Compound  Symmetry  Theory  Magnetic moment per atom [μB/atom]
IrPb  P63/mmc  r2SCAN meta-GGA  0.0
BN3OSi2  P21/m  r2SCAN meta-GGA  0.0
AuLaOTe  P4/nmm  r2SCAN+rVV10  0.0
BiIn5Np2  Pbam  r2SCAN meta-GGA  0.0
IrSSi  P21/c  r2SCAN meta-GGA  0.0
Cr2LaNaO8  I-4  r2SCAN meta-GGA  0.0
B3TiV  Cmcm  r2SCAN meta-GGA  0.0
Ba2S3  I41md  r2SCAN meta-GGA  0.0
Cl6Mn2Sn  Pnnm  r2SCAN+U  0.0
F6Hf2O  I4/mmm  GGA-PBE  0.0
Co4GeSnZr2  R-3m  r2SCAN meta-GGA  0.5
Bi2GeTe4  R-3m  vdW-DF3-opt2  0.0
olivine GeMn2O4  -  r2SCAN+U  0.0
KAuS2  C2/m  r2SCAN meta-GGA  0.0
B2F2HgO3  Cmc21  r2SCAN+rVV10  0.0
NaVO2  R-3m  r2SCAN+rVV10  0.0
AsLaRh  P63/mmc  r2SCAN meta-GGA  0.0
Br6MnNa2V  R3  r2SCAN meta-GGA  0.2
Rb3Fe2O6  Pm  r2SCAN+U  0.1
CuP3Si2  Imm2  GGA-PBE  0.0
CrMnS2  Pmma  r2SCAN meta-GGA  0.0
As2CdO6  P-31m  GGA-PBE  0.0
MgP2  Pna21  r2SCAN meta-GGA  0.0
BeCu2O3  I-4m2  HSE06 hybrid DFT  0.0